DFT results

Compound  Space group  Case  Method  Result
orthorhombic O8Sn3Zr  Immm  -  r2SCAN  length of lattice vector a 6.447 angstrom; lattice parameter b 6.771 angstrom; cell parameter along the c axis 6.802 angstrom
monoclinic O4Pb3Sn  Pm  -  PBE+D3(BJ)  length of lattice vector a 5.574 angstrom; lattice parameter b 4.675 angstrom; cell parameter along the c axis 5.829 angstrom; ρ 8.836 g/cm^3; average nearest-neighbor distance 2.220 angstrom; β angle of the conventional unit cell 95.72 deg
tetragonal AgGaTe2  I-42d  substitutional tin impurity at the gallium site, 1 in every 8 substituted  r2SCAN  length of lattice vector a 6.422 angstrom; cell parameter along the c axis 12.20 angstrom; average distance from the impurity site to the 4 nearest atoms 2.899 angstrom; ΔV_atom/V_atom 2.292 %
monoclinic Cu2PdPt  C2/m  -  PBE  length of lattice vector a 8.743 angstrom; lattice parameter b 2.744 angstrom; cell parameter along the c axis 4.733 angstrom; ρ 12.75 g/cm^3; average nearest-neighbor distance 2.663 angstrom; β angle of the conventional unit cell 100.6 deg
orthorhombic AsGa3P2  Cmc21  -  PBEsol  length of lattice vector a 3.885 angstrom; lattice parameter b 20.17 angstrom; cell parameter along the c axis 6.397 angstrom; ρ 4.585 g/cm^3; average nearest-neighbor distance 2.366 angstrom; shortest interatomic contact 2.352 angstrom
rhombohedral C  R-3m  biaxially strained by +0.5% in the (111) plane  PBEsol  length of lattice vector a 2.528 angstrom; cell parameter along the c axis 6.151 angstrom
rhombohedral C5NbTa4  R-3m  substitutional hafnium impurity at the tantalum site (site 2 of 2), dopant: Hf, 25%  LDA  length of lattice vector a 3.144 angstrom; cell parameter along the c axis 38.50 angstrom; average distance from the impurity site to the 6 nearest atoms 2.264 angstrom; ΔV_atom/V_atom 2.047 %
orthorhombic SiTa  Cmmm  -  PBE  length of lattice vector a 3.567 angstrom; lattice parameter b 4.694 angstrom; cell parameter along the c axis 3.782 angstrom; ρ 10.96 g/cm^3; average nearest-neighbor distance 2.599 angstrom; mean interatomic distance between tantalum and its 12 nearest neighbouring atoms 2.854 angstrom